Computed values

a-In-Zn-O (cation ratio In:Zn = 1:1), Zn atom (bonded to 4 O; 3.55 Å from the defect) at interstitial H (charge -1; as H on metal; nearest metals Zn at 1.7 Å, Zn at 1.8 Å, In at 2.8 Å, Zn at 2.9 Å and Zn at 3.1 Å) | r2SCAN (remark: not checked against measurements; a learned potential made the glass; usually not the lowest form at this charge; without the cell's charged background, about 0.2 eV higher per unit of positive charge; with the core hole its sign may differ) | initial-state Zn 1s binding-energy shift (relative to its element's mean in the defect-free film): 0.53 eV | initial-state Zn 1s binding-energy shift (relative to the same atom without the defect): -0.12 eV
gas-phase EI fragmentation pathway IrF2(OH) + e⁻ → IrF(OH) + F⁺ + 2e⁻ | r2SCAN-D4//ωB97X-D3(BJ) (remark: not checked against measurements) | thermochemical threshold energy at 0 K: 21.21 eV
transition state for diffusion of N into the Si-terminated hexagonal MoSi2(10-11) surface, 1.4 N atoms/nm², between its most stable site on the surface and that up to 2.15 Å deep | rev-vdW-DF2 | height of N above the clean surface's top atoms: -0.67 Å | distance from N to the nearest Si: 1.77 Å | distance from N to the nearest Mo: 2.13 Å | Bader charge of N: -1.75 e
Rh(cyclo[CH2CHCHCHCHCH]) adsorbed on Rh(111) | rev-vdW-DF2 | net Bader charge on the adsorbate: -0.01 e | work function change on adsorption (one adsorbate per 1.01 nm²): -1.11 eV | highest harmonic wavenumber of the adsorbate: 3031 cm-1